Computed values

compound & system & functional & remark & E$_{rel}$ (reference: monoclinic film) [meV per formula unit] \\
\hline
antipolar orthorhombic (Pbca) ZrO$_2$ doped with 12.5 cat.% La, charge-compensated by oxygen vacancies on 3.12% of the O sites & clamped to the polar phase's (111) plane at +2% biaxial strain, in its own lowest orientation, one quasi-random Zr28La4O62 cell & DFT (r2SCAN) & not checked against measurements & -16.3 \\
Sr-doped tetragonal (P42/nmc) ZrO$_2$ with Sr on 6.25% of cation sites and compensating vacancies on 3.12% of O sites & clamped to the polar phase's (111) plane at +2% biaxial strain, in its own lowest orientation, one quasi-random Zr30Sr2O62 cell & DFT (r2SCAN) & the same calculation in r2SCAN+rVV10 missed its lab check; the tetragonal cell has distorted in this method & -24.1 \\